Simulation summary

According to DFT (PBE), HfZrW2N4 (hafnium zirconium tungsten nitride) (P-3m1) ((2+2) SL) has a density of states within about 0.4 eV of the Fermi level of 0.311 states/eV per atom. At the DFT (PBE) level, BaSrPt2As2 (barium strontium platinum arsenide) (P-6m2) ((4+4) SL) (remark: doubtful: differences from other cells or methods may come from unequal k-meshes, smearings or other settings) shows a density of states within about 0.4 eV of the Fermi level of 0.560 states/eV per atom. At the DFT (PBEsol) level, Ni3SeS (R3) ((1+1) SL) shows a density of states within about 0.4 eV of the Fermi level of 0.470 states/eV per atom. According to SCAN, hcp platinum (P63/mmc) has a density of states within about 0.4 eV of the Fermi level of 1.412 states/eV per atom. At the r2SCAN meta-GGA level, PdPtGeSi (Pm) ((1+1) SL) shows a density of states within about 0.4 eV of the Fermi level of 0.253 states/eV per atom. At the DFT-LDA level, the Nb-Mo-W compound Nb2Mo3W3 (R-3m) ((2+2) SL) shows a density of states within about 0.4 eV of the Fermi level of 0.464 states/eV per atom. According to DFT (PBEsol), MnCdSn2N2P2 (P3m1) ((1+1) SL) has a density of states within about 0.4 eV of the Fermi level of 0.445 states/eV per atom, a spin polarisation near the Fermi level of -0.38 % and a largest spin moment on one atom of 1.929 μB. According to DFT (PBE), SnSiGe (Pmna) (2 + 2 superlattice) has a density of states within about 0.4 eV of the Fermi level of 0.125 states/eV per atom.